First-principles data

| formula | symmetry | system | method | remark | surface energy [J/m²] |
|---|---|---|---|---|---|
| B2 CoFe | Pm-3m, No. 221 | (110) face, film 4.0 angstroms in thickness | PBE | doubtful: it includes the strain energy of another functional's geometry | 2.61 |
| VTaC2 | P4/mmm, No. 123 | (110) face, film 8.7 angstroms in thickness | PBEsol | doubtful: it includes the strain energy of another functional's geometry | 1.73 |